Computed values

With DD-PBE0 on HSE06 geometries, we obtain for the complex formed by Hf at the Al position and an Al vacancy in wurtzite AlN in #186 (charge +1, spin 3/2, about Cs symmetry, nucleus: Al with 4 N at 1.87 to 1.89 Å, 1.89 Å from the atom with the most spin, mean of 2 alike) (remark: the ground state is unsure) an aluminum-27 nuclear quadrupole coupling eQV_zz/h of 4.05 MHz and a spin-up minus spin-down electron count in the atom's Voronoi cell of 0.004 electrons. Calculations on the complex formed by Zn at the Al position and a H interstitial in alpha-Al₂O₃ (charge -1, spin 1/2, about C3 symmetry, nucleus: Al with 6 O at 1.85 to 1.98 Å, 3.68 Å from the atom with the most spin, mean of 3 alike) with HSE06 hybrid DFT (remark: this charge is never the stable one) yield an aluminum-27 nuclear quadrupole coupling eQV_zz/h of 2.07 MHz, a η of 0.43, a spin-up minus spin-down electron count in the atom's Voronoi cell of 0.002 electrons, a s-projected spin magnetization within the atom's PAW sphere of 0.001 electrons and a p-orbital spin population in the atom's PAW sphere of 0.001 electrons.